At the r2SCAN, of the electrons alone, at long wavelengths level, lanthanum beryllate (C2/c, No. 15) shows a birefringence of 0.078 and a refractive index of 2.056.
According to r2SCANh, LaAgO2 (R-3m, No. 166) has a formation energy of -2.23 eV/atom.
According to r2SCAN, Tl3VSe4 (I-43m, No. 217) has a shear modulus of 8 GPa and a Young's modulus of 21 GPa.
At the r2SCAN level, the (001) CoMn4N5 surface (I4/m, No. 87) shows a surface energy of 1.02 J/m2.
According to r2SCAN, Sc2Nb2C3 (P4/mmm, No. 123) has a bulk modulus of 210 GPa.
At the r2SCAN level, YZrB4 (P6/mmm, No. 191) shows a shear modulus of 201 GPa and a Young's modulus of 453 GPa.
According to r2SCAN, Mn4FeCoAs4 (I222, No. 23) has a bulk modulus of 44 GPa.
At the PBEsol level, La2ZnSiO6 (P-1, No. 2) shows a formation energy of -2.94 eV/atom.